Calculations on GaPSiS in P3m1, No. 156 with rev-vdW-DF2 yield a CBM effective mass of 0.45 m_e.